Simulation summary

DFT-r2SCAN run on amorphous phase of InGaZnO4 (270 K/ps quench), O vacancy holding one H (charge 0; as H on metal; the missing O was bonded to 2 In and 2 Zn; nearest metals Zn at 1.7 Å, Zn at 1.7 Å, In at 2.7 Å, Ga at 3.0 Å and In at 3.2 Å) (remark: not checked against measurements; a learned potential made the glass; the structure isn't a minimum in HSE06; it may ionize in a larger cell; this form is never the stable one in HSE06) finished: standard deviation of the whole ESR pattern from In, Ga and H hyperfine splittings = 584.8 mT, standard deviation of the whole ESR pattern from In, Ga and H hyperfine splittings (without the nucleus that adds most) = 17.4 mT, participation ratio of the spin (as a share of a cell of about 170 atoms) = 0.035